Computed values

Crystal; Case; Functional; Remark; Result
interstitial O atom close to the interface of amorphous HfO2 with single-layer MoS2; charge-dependent bonding (+1: 1 Hf + 1 O, -2: 3 Hf), 3.7 Å within a-HfO2 from interface 2; HISS; "one site in one model; a metastable level in HSE06; not converged with the cell's size; its depth differs with its charge; the same calculation in HSE06 missed its lab check"; CTL (-1/-2) referenced to the VBM of single-layer MoS2 0.70 eV
O dangling bond with a single Si back neighbor near the interface of an amorphous SiO2 film on monolayer MoS2; within non-crystalline SiO2, 2.4 Å from interface no. 2; HISS; "one site in one model; the same calculation in HSE06 missed its lab check"; CTL (0/-1) referenced to the VBM of single-layer MoS2 0.77 eV